Simulation summary

At the r2SCAN level, a Ga atom (bonded to 4 O; 2.90 Å from the defect) at an O vacancy (charge +2; the missing O was bonded to 1 Ga and 2 Zn; nearest metals Zn at 2.6 Å, Zn at 2.8 Å, Zn at 2.9 Å, Ga at 2.9 Å and Ga at 3.5 Å) in am-InGaZnO4 (remark: not checked against measurements; a learned potential made the glass; without the cell's charged background, about 0.2 eV higher per unit of positive charge; with the core hole its sign may differ) shows an initial-state gallium 1s core-electron binding energy minus its mean value in the film without defects of 0.52 eV and a ΔE_B(Ga 1s, initial state) with respect to the same site in the defect-free cell of 0.56 eV.
At the r2SCAN level, a Ga atom (bonded to 4 O; 2.35 Å from the defect) at interstitial H (charge -1; as a hydroxyl; nearest metals Ga at 2.4 Å, Ga at 2.5 Å, In at 2.7 Å, In at 2.7 Å and Ga at 2.7 Å) in non-crystalline In-Ga oxide of metal composition In:Ga = 1:1 (remark: not checked against measurements; a learned potential made the glass; metals trap two of the electrons, and in HSE06 such forms are almost never as stable as charge +1; includes a lasting rearrangement of the glass; without the cell's charged background, about 0.2 eV higher per unit of positive charge; with the core hole its sign may differ) shows an initial-state gallium 1s core-electron binding energy minus its mean value in the film without defects of 0.30 eV and a ΔE_B(Ga 1s, initial state) with respect to the same site in the defect-free cell of 0.18 eV.
According to r2SCAN, a Ga atom (bonded to 4 O; 3.11 Å from the defect) at interstitial H (charge -1; as H on metal; nearest metals In at 1.8 Å, In at 2.0 Å, Ga at 2.8 Å, In at 3.0 Å and Ga at 3.1 Å) in non-crystalline In-Ga oxide of metal composition In:Ga = 3:1 (remark: not checked against measurements; a learned potential made the glass; usually not the lowest form at this charge; without the cell's charged background, about 0.2 eV higher per unit of positive charge; with the core hole its sign may differ) has an initial-state gallium 1s core-electron binding energy minus its mean value in the film without defects of -0.23 eV and a ΔE_B(Ga 1s, initial state) with respect to the same site in the defect-free cell of -0.19 eV.
At the r2SCAN level, a Ga atom (bonded to 5 O; 2.40 Å from the defect) at an O vacancy holding one H (charge +1; as H on metal; the missing O was bonded to 3 Ga; nearest metals Ga at 1.8 Å, Ga at 1.9 Å, Ga at 2.4 Å, Ga at 3.3 Å and Ga at 3.6 Å) in am-Ga2O3 (remark: not checked against measurements; a learned potential made the glass; without the cell's charged background, about 0.2 eV higher per unit of positive charge; with the core hole its sign may differ) shows an initial-state gallium 1s core-electron binding energy minus its mean value in the film without defects of 0.26 eV and a ΔE_B(Ga 1s, initial state) with respect to the same site in the defect-free cell of 0.44 eV.
According to r2SCAN, a Ga atom (with a share of the trapped electrons; neighbours O at 1.87, 1.88 and 1.92 Å; nearest metal In at 2.54 Å; 1.44 Å from the defect) at an O vacancy (charge 0; the missing O was bonded to 1 In and 2 Ga; nearest metals Ga at 1.4 Å, Ga at 2.0 Å, In at 2.1 Å, Ga at 3.4 Å and Ga at 3.4 Å) in non-crystalline In-Ga oxide of metal composition In:Ga = 1:2 (remark: not checked against measurements; a learned potential made the glass; with the core hole its sign may differ) has an initial-state gallium 1s core-electron binding energy minus its mean value in the film without defects of 0.47 eV and a ΔE_B(Ga 1s, initial state) with respect to the same site in the defect-free cell of 0.43 eV.
At the r2SCAN level, a Ga atom (neighbours O at 1.89, 1.90, 1.95, 1.95 and 2.04 Å; nearest metal In at 3.26 Å) in amorphous In-Ga-Zn oxide (In:Ga:Zn = 10:1:1) (defect-free, quenched sample 3) (remark: not checked against measurements; a learned potential made the glass) shows an initial-state gallium 1s core-electron binding energy minus its mean value in the film without defects of 0.04 eV.
At the r2SCAN level, a Ga atom (bonded to 5 O; to 4 O without the defect; 3.87 Å from the defect) at interstitial H (charge -1; as H on metal; nearest metals In at 1.8 Å, In at 2.2 Å, Ga at 2.3 Å, In at 2.6 Å and Ga at 3.5 Å) in amorphous In-Ga oxide (In:Ga = 2:1) (remark: not checked against measurements; a learned potential made the glass; usually not the lowest form at this charge; without the cell's charged background, about 0.2 eV higher per unit of positive charge; with the core hole its sign may differ) shows an initial-state gallium 1s core-electron binding energy minus its mean value in the film without defects of 0.02 eV and a ΔE_B(Ga 1s, initial state) with respect to the same site in the defect-free cell of 0.04 eV.
According to r2SCAN, a Ga atom (bonded to 4 O; 3.43 Å from the defect) at an O vacancy (charge 0; the missing O was bonded to 1 Ga and 2 Zn; nearest metals Ga at 1.6 Å, Zn at 1.7 Å, Zn at 1.8 Å, In at 3.0 Å and Ga at 3.4 Å) in amorphous In-Ga-Zn-O (In:Ga:Zn = 5:1:3) (remark: not checked against measurements; a learned potential made the glass; with the core hole its sign may differ) has an initial-state gallium 1s core-electron binding energy minus its mean value in the film without defects of 0.51 eV and a ΔE_B(Ga 1s, initial state) with respect to the same site in the defect-free cell of -0.09 eV.
According to r2SCAN, a Ga atom (bonded to 4 O; 3.10 Å from the defect) at an O vacancy holding one H (charge -1; as H on metal; the missing O was bonded to 3 Ga; nearest metals Ga at 1.6 Å, In at 1.8 Å, Ga at 2.1 Å, Ga at 3.1 Å and Ga at 3.4 Å) in non-crystalline In-Ga oxide of metal composition In:Ga = 1:5 (remark: not checked against measurements; a learned potential made the glass; metals trap two of the electrons, and in HSE06 such forms are almost never as stable as charge +1; without the cell's charged background, about 0.2 eV higher per unit of positive charge; with the core hole its sign may differ) has an initial-state gallium 1s core-electron binding energy minus its mean value in the film without defects of 0.00 eV and a ΔE_B(Ga 1s, initial state) with respect to the same site in the defect-free cell of -0.58 eV.
According to r2SCAN, a Ga atom (bonded to 5 O; to 4 O without the defect; 3.71 Å from the defect) at interstitial H (charge -1; as H on metal; nearest metals In at 1.7 Å, Ga at 1.9 Å, Zn at 2.9 Å, Ga at 3.0 Å and Ga at 3.2 Å) in amorphous In-Ga-Zn-O (In:Ga:Zn = 3:1:2) (remark: not checked against measurements; a learned potential made the glass; usually not the lowest form at this charge; without the cell's charged background, about 0.2 eV higher per unit of positive charge; with the core hole its sign may differ) has an initial-state gallium 1s core-electron binding energy minus its mean value in the film without defects of 0.05 eV and a ΔE_B(Ga 1s, initial state) with respect to the same site in the defect-free cell of -0.31 eV.
At the r2SCAN level, a Ga atom (bonded to 4 O; 3.51 Å from the defect) at interstitial H (charge -1; as H on metal; nearest metals Zn at 1.6 Å, Zn at 1.7 Å, Zn at 2.9 Å, Ga at 3.0 Å and Zn at 3.2 Å) in non-crystalline Ga-Zn oxide of metal composition Ga:Zn = 1:2 (remark: not checked against measurements; a learned potential made the glass; usually not the lowest form at this charge; without the cell's charged background, about 0.2 eV higher per unit of positive charge; with the core hole its sign may differ) shows an initial-state gallium 1s core-electron binding energy minus its mean value in the film without defects of 0.23 eV and a ΔE_B(Ga 1s, initial state) with respect to the same site in the defect-free cell of 0.20 eV.
According to r2SCAN, a Ga atom (neighbours O at 1.83, 1.88 and 1.88 Å; H at 1.58 Å; nearest metal Zn at 2.89 Å; 1.58 Å from the defect) at an O vacancy holding one H (charge +1; as H on metal; the missing O was bonded to 1 In, 2 Ga and 1 Zn; nearest metals Ga at 1.8 Å, Zn at 2.0 Å, Ga at 2.3 Å, In at 2.6 Å and In at 3.3 Å) in amorphous In-Ga-Zn oxide (In:Ga:Zn = 2:1:3) (remark: not checked against measurements; a learned potential made the glass; without the cell's charged background, about 0.2 eV higher per unit of positive charge; with the core hole its sign may differ) has an initial-state gallium 1s core-electron binding energy minus its mean value in the film without defects of 0.26 eV and a ΔE_B(Ga 1s, initial state) with respect to the same site in the defect-free cell of 0.11 eV.
At the r2SCAN level, a Ga atom (bonded to 4 O; to 5 O without the defect; 2.19 Å from the defect) at an O vacancy holding two H (charge +2; as one H on metal and a hydroxyl; the missing O was bonded to 2 In and 2 Ga; nearest metals Ga at 1.8 Å, Ga at 2.2 Å, In at 2.4 Å, In at 2.5 Å and Zn at 3.5 Å) in amorphous In-Ga-Zn oxide (In:Ga:Zn = 4:2:3) (remark: not checked against measurements; a learned potential made the glass; without the cell's charged background, about 0.2 eV higher per unit of positive charge; with the core hole its sign may differ) shows an initial-state gallium 1s core-electron binding energy minus its mean value in the film without defects of 0.68 eV and a ΔE_B(Ga 1s, initial state) with respect to the same site in the defect-free cell of 0.41 eV.
At the r2SCAN level, a Ga atom (bonded to 4 O; 3.32 Å from the defect) at an O vacancy holding one H (charge -1; as H on metal; the missing O was bonded to 1 In, 1 Ga and 1 Zn; nearest metals In at 2.2 Å, In at 2.6 Å, Ga at 3.3 Å, Zn at 3.6 Å and Ga at 3.8 Å) in amorphous In-Ga-Zn-O (In:Ga:Zn = 2:1:1) (remark: not checked against measurements; a learned potential made the glass; it may ionize in a larger cell; metals trap two of the electrons, and in HSE06 such forms are almost never as stable as charge +1; includes a lasting rearrangement of the glass; without the cell's charged background, about 0.2 eV higher per unit of positive charge; with the core hole its sign may differ) shows an initial-state gallium 1s core-electron binding energy minus its mean value in the film without defects of -0.16 eV and a ΔE_B(Ga 1s, initial state) with respect to the same site in the defect-free cell of -0.35 eV.
According to r2SCAN, a Ga atom (bonded to 4 O; 3.28 Å from the defect) at interstitial H (charge -1; as a hydroxyl; nearest metals Zn at 2.5 Å, Zn at 2.6 Å, In at 2.7 Å, Ga at 3.0 Å and Zn at 3.0 Å) in amorphous In-Ga-Zn-O (In:Ga:Zn = 1:3:6) (remark: not checked against measurements; a learned potential made the glass; it may ionize in a larger cell; metals trap two of the electrons, and in HSE06 such forms are almost never as stable as charge +1; includes a lasting rearrangement of the glass; without the cell's charged background, about 0.2 eV higher per unit of positive charge; with the core hole its sign may differ) has an initial-state gallium 1s core-electron binding energy minus its mean value in the film without defects of 0.03 eV and a ΔE_B(Ga 1s, initial state) with respect to the same site in the defect-free cell of 0.08 eV.
At the r2SCAN level, a Ga atom (bonded to 4 O; 3.03 Å from the defect) at an O vacancy (charge 0; the missing O was bonded to 2 In and 1 Ga; nearest metals In at 1.8 Å, In at 2.3 Å, Ga at 2.6 Å, Ga at 3.0 Å and Ga at 3.3 Å) in amorphous In-Ga-Zn-O (In:Ga:Zn = 3:2:1) (remark: not checked against measurements; a learned potential made the glass; it may ionize in a larger cell; with the core hole its sign may differ) shows an initial-state gallium 1s core-electron binding energy minus its mean value in the film without defects of 0.02 eV and a ΔE_B(Ga 1s, initial state) with respect to the same site in the defect-free cell of 0.05 eV.
According to r2SCAN, a Ga atom (bonded to 4 O; 2.95 Å from the defect) at interstitial H (charge +1; as a hydroxyl; nearest metals Ga at 2.4 Å, Zn at 2.5 Å, Zn at 2.8 Å, Zn at 2.9 Å and Zn at 2.9 Å) in amorphous In-Ga-Zn-O (In:Ga:Zn = 1:3:2) (remark: not checked against measurements; a learned potential made the glass; without the cell's charged background, about 0.2 eV higher per unit of positive charge; with the core hole its sign may differ) has an initial-state gallium 1s core-electron binding energy minus its mean value in the film without defects of 0.12 eV and a ΔE_B(Ga 1s, initial state) with respect to the same site in the defect-free cell of 0.12 eV.
According to r2SCAN, a Ga atom (bonded to 4 O; 3.99 Å from the defect) at an O vacancy holding one H (charge -1; as H on metal; the missing O was bonded to 3 Ga; nearest metals Ga at 1.8 Å, Ga at 2.0 Å, Ga at 2.3 Å, In at 2.8 Å and Ga at 2.9 Å) in amorphous In-Ga-Zn-O (In:Ga:Zn = 1:4:1) (remark: not checked against measurements; a learned potential made the glass; metals trap two of the electrons, and in HSE06 such forms are almost never as stable as charge +1; includes a lasting rearrangement of the glass; without the cell's charged background, about 0.2 eV higher per unit of positive charge; with the core hole its sign may differ) has an initial-state gallium 1s core-electron binding energy minus its mean value in the film without defects of 0.23 eV and a ΔE_B(Ga 1s, initial state) with respect to the same site in the defect-free cell of 0.23 eV.
According to r2SCAN, a Ga atom (bonded to 5 O; 2.37 Å from the defect) at interstitial H (charge -1; as a hydroxyl; nearest metals Ga at 2.4 Å, Ga at 2.4 Å, Ga at 2.5 Å, Ga at 2.5 Å and Ga at 2.6 Å) in amorphous Ga-Zn oxide (Ga:Zn = 2:1) (remark: not checked against measurements; a learned potential made the glass; metals trap two of the electrons, and in HSE06 such forms are almost never as stable as charge +1; without the cell's charged background, about 0.2 eV higher per unit of positive charge; with the core hole its sign may differ) has an initial-state gallium 1s core-electron binding energy minus its mean value in the film without defects of 0.53 eV and a ΔE_B(Ga 1s, initial state) with respect to the same site in the defect-free cell of 0.23 eV.
According to r2SCAN, a Ga atom (bonded to 4 O; to 5 O without the defect; 2.30 Å from the defect) at an O vacancy (charge +2; the missing O was bonded to 1 In and 2 Ga; nearest metals Ga at 2.0 Å, In at 2.1 Å, Ga at 2.3 Å, Zn at 2.7 Å and In at 3.4 Å) in amorphous In-Ga-Zn-O (In:Ga:Zn = 3:1:1) (remark: not checked against measurements; a learned potential made the glass; without the cell's charged background, about 0.2 eV higher per unit of positive charge; with the core hole its sign may differ) has an initial-state gallium 1s core-electron binding energy minus its mean value in the film without defects of -0.01 eV and a ΔE_B(Ga 1s, initial state) with respect to the same site in the defect-free cell of 0.18 eV.
At the r2SCAN level, a Ga atom (bonded to 4 O; 3.16 Å from the defect) at interstitial H (charge +1; as a hydroxyl; nearest metals Ga at 2.4 Å, Zn at 2.6 Å, Zn at 2.8 Å, Ga at 2.8 Å and In at 3.0 Å) in amorphous In-Ga-Zn-O (In:Ga:Zn = 1:1:2) (remark: not checked against measurements; a learned potential made the glass; without the cell's charged background, about 0.2 eV higher per unit of positive charge; with the core hole its sign may differ) shows an initial-state gallium 1s core-electron binding energy minus its mean value in the film without defects of -0.30 eV and a ΔE_B(Ga 1s, initial state) with respect to the same site in the defect-free cell of 0.18 eV.